Simulation summary

According to r2SCAN+rVV10, La7Bi3N2 (I4/mmm) has an imaginary part of the interband dielectric function at 0.5 eV of 41, an imaginary part of the interband dielectric function at 0.75 eV of 31, an imaginary part of the interband dielectric function at 1 eV of 22, an imaginary part of the interband dielectric function at 1.25 eV of 13, an imaginary part of the interband dielectric function at 1.5 eV of 7.8 and an imaginary part of the interband dielectric function at 2 eV of 6.4.

According to r2SCAN meta-GGA, PtAu2Sn2Bi2 (C2/m) has an imaginary part of the interband dielectric function at 0.5 eV of 102, an imaginary part of the interband dielectric function at 0.75 eV of 89, an imaginary part of the interband dielectric function at 1 eV of 69, an imaginary part of the interband dielectric function at 1.25 eV of 45, an imaginary part of the interband dielectric function at 1.5 eV of 33 and an imaginary part of the interband dielectric function at 2 eV of 20.

According to r2SCAN meta-GGA, Y₆MgZn₂ (#71) has an imaginary part of the interband dielectric function at 3 eV of 8.5 and an imaginary part of the interband dielectric function at 5 eV of 4.7.

According to r2SCAN meta-GGA, Ca₅MgNi₄ (#12) has an imaginary part of the interband dielectric function at 3 eV of 6.9 and an imaginary part of the interband dielectric function at 5 eV of 2.8.

At the r2SCAN meta-GGA level, YZrFe₄ (#216) shows an imaginary part of the interband dielectric function at 3 eV of 16 and an imaginary part of the interband dielectric function at 5 eV of 7.3.

According to r2SCAN meta-GGA, IrO₃ (#182) has an imaginary part of the interband dielectric function at 0.5 eV of 55, an imaginary part of the interband dielectric function at 0.75 eV of 58, an imaginary part of the interband dielectric function at 1 eV of 34, an imaginary part of the interband dielectric function at 1.25 eV of 20, an imaginary part of the interband dielectric function at 1.5 eV of 16 and an imaginary part of the interband dielectric function at 2 eV of 11.

According to r2SCAN meta-GGA, La₅Ni₄ (#12) has an imaginary part of the interband dielectric function at 0.5 eV of 100, an imaginary part of the interband dielectric function at 0.75 eV of 56, an imaginary part of the interband dielectric function at 1 eV of 41, an imaginary part of the interband dielectric function at 1.25 eV of 34, an imaginary part of the interband dielectric function at 1.5 eV of 28 and an imaginary part of the interband dielectric function at 2 eV of 21.

According to r2SCAN meta-GGA, ZrTi2PtN (P4/mmm) has an imaginary part of the interband dielectric function at 0.5 eV of 38, an imaginary part of the interband dielectric function at 0.75 eV of 33, an imaginary part of the interband dielectric function at 1 eV of 31, an imaginary part of the interband dielectric function at 1.25 eV of 28, an imaginary part of the interband dielectric function at 1.5 eV of 25 and an imaginary part of the interband dielectric function at 2 eV of 17.

At the r2SCAN meta-GGA level, Ta₅Mo (#10) shows an imaginary part of the interband dielectric function at 3 eV of 17 and an imaginary part of the interband dielectric function at 5 eV of 16.

At the r2SCAN meta-GGA level, CaLaPt₂ (#38) shows an imaginary part of the interband dielectric function at 0.5 eV of 22, an imaginary part of the interband dielectric function at 0.75 eV of 27, an imaginary part of the interband dielectric function at 1 eV of 14, an imaginary part of the interband dielectric function at 1.25 eV of 10, an imaginary part of the interband dielectric function at 1.5 eV of 12 and an imaginary part of the interband dielectric function at 2 eV of 16.

At the r2SCAN meta-GGA level, Ti3CrMn4 (P4/mmm) shows an imaginary part of the interband dielectric function at 0.5 eV of 80, an imaginary part of the interband dielectric function at 0.75 eV of 42, an imaginary part of the interband dielectric function at 1 eV of 33, an imaginary part of the interband dielectric function at 1.25 eV of 29, an imaginary part of the interband dielectric function at 1.5 eV of 24 and an imaginary part of the interband dielectric function at 2 eV of 14.

According to r2SCAN meta-GGA, Sc₂Pt₂Al₃Ge (#8) has an imaginary part of the interband dielectric function at 3 eV of 14 and an imaginary part of the interband dielectric function at 5 eV of 8.9.

According to r2SCAN meta-GGA, Pd₉Ga₂Te (#123) has an imaginary part of the interband dielectric function at 3 eV of 13 and an imaginary part of the interband dielectric function at 5 eV of 5.5.

According to r2SCAN meta-GGA, Ag3ZnSn (P21/m) has an imaginary part of the interband dielectric function at 3 eV of 8.7 and an imaginary part of the interband dielectric function at 5 eV of 3.8.

At the r2SCAN meta-GGA level, BaRh2Ga3 (Cmcm) shows an imaginary part of the interband dielectric function at 3 eV of 7.3 and an imaginary part of the interband dielectric function at 5 eV of 6.1.

According to r2SCAN+rVV10, CaLa₂SnO (#123) has an imaginary part of the interband dielectric function at 0.5 eV of 41, an imaginary part of the interband dielectric function at 0.75 eV of 28, an imaginary part of the interband dielectric function at 1 eV of 19, an imaginary part of the interband dielectric function at 1.25 eV of 11, an imaginary part of the interband dielectric function at 1.5 eV of 7.0 and an imaginary part of the interband dielectric function at 2 eV of 10.